[HSE06 hybrid DFT] rutile magnesium fluoride in P4₂/mnm, Znᵢ (remark: a lower state may be missing; the guest may have taken a host atom's site; the host's gap may be too narrow; this method missed its lab check): E(+2/0) - E_VBM = 6.65 eV, E_CBM - E(+2/0) = 2.82 eV
[HSE06 hybrid DFT] GaN (gallium(III) nitride), Hg(Ga), in its lowest form at each charge (remark: not checked against measurements): acceptor ionization energy (0/−1) = 0.75 eV, pressure dependence of the (0/-1) level above EV, d(ET − EV)/dP = 0 meV/GPa, linear pressure coefficient of E_CBM − ε(0/-1) = 38 meV/GPa [expt.: GaN (P63mc): defect level above the valence band = 0.4 eV (for Hg, acceptor, approximate, from broad PL band assuming conduction band to acceptor recombination, photoluminescence)]